freestanding Hf0.5Zr0.5O2 membrane with (-111) faces and 6 cation layers, derived from the monoclinic P21/c polymorph, Hf and Zr in alternate planes, with 2 H2O taken up on each face, doped with 2 Gd for Hf and 1 O vacancy per 44 Å² cell, dopants in the outermost cation layer at the face with the higher vacuum level before doping by one-shot HSE06 on r2SCAN+rVV10 orbitals and geometries (remark: not checked against measurements) -> solution energy relative to bixbyite Gd2O3 and monoclinic HfO2 -0.194 eV per Gd
free-standing (001) slab of antipolar orthorhombic (Pbca) HfO2 with 6 cation layers, indexed on a 10.0 × 5.2 × 5.0 Å cell, bare, doped with 2 Gd for Hf and 1 O vacancy per 52 Å² cell, dopants in the middle layers by LDA on r2SCAN+rVV10 geometries (remark: not checked against measurements; includes a rearrangement of a face) -> solution energy relative to bixbyite Gd2O3 and monoclinic HfO2 0.218 eV per Gd, absolute change on doping in the vacuum-level difference between the two faces 1.04 eV